Task: estimate the transition-state theory on HSE06-D3(BJ)//r²SCAN+rVV10 result for tetrakis(dimethylamido)hafnium adsorbed on a full inhibitor layer of butyl(dimethylamino)dimethylsilane (bound by SiMe2(nBu)(NMe2) + H* → SiC6H15* + C2H7N; 2.5 per nm²) on amorphous HfO$_2$ surface bearing 6.7 OH groups per nm² (1.19 nm² cell, gas at 10 Pa) (remark: not checked against measurements; one patch of a glass that a learned potential made; with estimated vibrations).
Answer: log10 θ$_{eq}$ of the intact molecule at 250 °C, neglecting reactions -8.0